Computed values

| compound | case | theory | remark | result |
|---|---|---|---|---|
| gas-phase silylation Ni(tmeda)Cl2 + Si2H6 → Ni(tmeda)(SiH3)Cl + SiH3Cl | tmeda: tetramethylethylenediamine | PW6B95-D3(BJ)//ωB97X-D3(BJ) | not checked against measurements | reaction enthalpy at 298 K 44.2 kJ/mol |
| the gas-phase reaction TaF4(OtBu) → TaF4(OH) + Me2C=CH2 | - | r2SCAN-D4//PBE0-D3(BJ) | not checked against measurements | reaction enthalpy at 298 K 86.5 kJ/mol |
| gas-phase reaction IrF6 + SiH4 → IrHF5 + SiH3F | - | CCSD(T)//PBE0-D3(BJ) | not checked against measurements | reaction enthalpy at 298 K -141.2 kJ/mol |
| the gas-phase abstraction Pt(CH3)2(cod) + Cl → Pt(CH2)(CH3)(cod) + HCl | cod: 1,5-cyclooctadiene | r2SCAN-D4//ωB97X-D3(BJ) | the same calculation in ωB97M-V missed its lab check on transition metals' reaction enthalpies | reaction enthalpy at 298 K -44.3 kJ/mol |
| gas-phase reaction AlH2(iPr-amd) → AlH2(CH3CH(CH3)NC(CH3)NCHCH3) + CH3 | iPr-amd: N,N'-diisopropylacetamidinate | RPBE//PBE0-D3(BJ) | not checked against measurements; a structure keeps a stray imaginary mode | reaction enthalpy at 298 K 262.1 kJ/mol |
| gas-phase reaction Al(N(CH3)2)2(CH3O) → AlH(N(CH3)2)(CH3O) + CH3NCH2 | - | rev-vdW-DF2//PBE0-D3(BJ) | not checked against measurements | reaction enthalpy at 298 K 148.3 kJ/mol |
| exchange reaction RhH(CO)4(g) + AlCl3(g) → RhCl(CO)4(g) + AlHCl2(g) | - | r2SCAN-D4//ωB97X-D3(BJ) | not checked against measurements | reaction enthalpy at 298 K 149.3 kJ/mol |
| gas-phase reaction SeH(NiPr2) → SeH2 + iPrN=CMe2 | - | CCSD(T)//PBE0-D3(BJ) | not checked against measurements | reaction enthalpy at 298 K -12.9 kJ/mol |
| the gas-phase reaction AlMe2Cl + H2O → AlMe2(OH) + HCl | - | ωB97M(2)//PBE0-D3(BJ) | not checked against measurements | reaction enthalpy at 298 K 28.4 kJ/mol |
| gas-phase reaction CH3C(CH2)OH → CH3C(CH2)O + H | - | RPBE//PBE0-D3(BJ) | - | reaction enthalpy at 298 K 320.1 kJ/mol |
| homogeneous gas-phase protolytic reaction between Ga(C2H5)3 and N2H4 producing Ga(NH2NH)(C2H5)2 and C2H6 | - | ωB97M-V//ωB97X-D3(BJ) | - | reaction enthalpy at 298 K -69.4 kJ/mol; Gibbs energy of reaction at 100 °C and 1 bar -65.4 kJ/mol; Gibbs energy of reaction at 200 °C and 1 bar -64.8 kJ/mol; Gibbs energy of reaction at 300 °C and 1 bar -64.2 kJ/mol; Gibbs energy of reaction at 400 °C and 1 bar -63.6 kJ/mol |
| gas-phase reaction Se(NHtBu)2 → Se(NH2)(NHtBu) + Me2C=CH2 | - | ωB97M-V//PBE0-D3(BJ) | not checked against measurements | reaction enthalpy at 298 K 72.5 kJ/mol; Gibbs energy of reaction at 298 K and 1 bar 13 kJ/mol; Gibbs energy of reaction at 500 K and 1 bar -28 kJ/mol; Gibbs energy of reaction at 700 K and 1 bar -69 kJ/mol |